DFT results

Formula, Symmetry, Case, Functional, Remark, Result
a free-standing (100) film of 6 cation layers cut from antipolar orthorhombic (Pbca) HfO2, -, "indexed on a 10.0 × 5.2 × 5.0 Å cell, with 1 H2O taken up on each face per 26 Å² cell", HSE06 on r2SCAN+rVV10 geometries, not checked against measurements; sensitive to the arrangement of H, "size of the vacuum-level shift from one face to the other 0.00 eV; ionization energy shift with respect to the bare film (referenced to the bulk band edge, average of both faces) -0.86 eV"
monoclinic (P21/c) HfO2 with Ti on 6.25% of the cation sites, -, "clamped to the polar phase's (001) plane at -2% biaxial strain, in its own lowest orientation, one quasi-random Hf30Ti2O64 cell", r2SCAN+rVV10, -, ECN of Ti 5.9; average first-shell bond length of Ti 2.000 angstrom; ECN of Hf 6.7; average first-shell bond length of Hf 2.106 angstrom; ECN of O 3.4; average first-shell bond length of O 2.099 angstrom
MgO, -, "substitutional bromine on the oxygen site, q = +1, no scattering by free electrons or holes", r2SCAN + T-matrix and Boltzmann transport, this method missed its lab check on dopants that give free carriers; the defect's scattering is probably a little low, lattice thermal conductivity at room temperature for a defect concentration of 1 × 10¹⁷ cm⁻³ 53.7 W/mK; κ_lat(300 K) at a defect concentration of 1×10¹⁸ cm⁻³ 53.4 W/mK; lattice thermal conductivity (LTC) with 1 × 10^19 defects/cm^3 at room temperature 50.6 W/mK; lattice heat conductivity for 1 × 10²⁰ defects per cubic centimetre at room temperature 37.7 W/mK; phonon heat conductivity for 1 × 10²¹ defects per cubic centimeter at room temperature 18.2 W/mK
Ag at the Σ17 (530)[001] STGB in bcc Mo, -, "solute on the roomiest Mo site, 0.87 nm² of boundary per solute atom", r2SCAN, this method missed its lab check, segregation energy relative to a substitutional site in bulk Mo (negative = favorable segregation) -0.81 eV
7 at.% F-doped silica glass (SiOF) modeled as Si₃₆F₈O₆₈, -, "reaction Si-O + HF → Si-F + H-O of one molecule with one Si-O bond, at one 1.63 Å bond picked for a low product, with the attacked Si bonded to 4 O, and the leaving O to 2 Si at an angle of 123° to the bond, in the product", r2SCAN+rVV10, the glass is a bond-switching model, net charge on the attacked Si by Bader partitioning 3.28 e; leaving O Bader charge -1.48 e; net Bader charge on the reacting molecule's F -0.84 e; Bader charge of the transferred hydrogen 0.67 e
CuAl2, I4/mcm, "C migration by the interstitial mechanism, at the highest saddle for diffusion along [001], C next to 5 Al and 2 Cu", r2SCAN, -, vibrational quantum of C for the lower of two modes orthogonal to the reaction coordinate (rigid host) 54 meV; higher vibrational energy ħω of C perpendicular to the migration path (host atoms fixed) 86 meV
a-Si₃N₄ surface bearing 4.3 NH₂ groups and 4.3 NH groups per nm², -, "tricarbonyl(trimethylenemethane)ruthenium adsorbed on a full inhibitor layer of butanoic acid (bound by nPrCOOH + NH2* → C4H7O2* + NH3; 4.3 per nm²), less one molecule per cell,, 1.16 nm² supercell", transition-state theory on optB88-vdW//r2SCAN+rVV10, not checked against measurements; one patch of a glass that a learned potential made; the slab has a lower form; with estimated vibrations, "E_a(molecular desorption, 250 °C) in the Arrhenius rate law 0.66 eV; log10 of the molecular desorption rate constant in s⁻¹ at 150 °C 9.7; log10 of the molecular desorption rate constant in s⁻¹ at 250 °C 11.2; log10 of the molecular desorption rate constant in s⁻¹ at 350 °C 12.2"
amorphous indium-gallium oxide (3:1 In:Ga), -, "In atom (bonded to 5 O; to 6 O without the defect; 3.61 Å from the defect) at interstitial H (charge -1; as H on metal; nearest metals In at 1.8 Å, In at 2.0 Å, Ga at 2.4 Å, In at 2.9 Å and In at 3.5 Å)", HSE06 on r2SCAN geometries, "such values missed their lab check, which had only other elements; a learned potential made the glass; usually not the lowest form at this charge; includes a lasting rearrangement of the glass", ¹¹⁵In quadrupolar coupling constant C_Q -243 MHz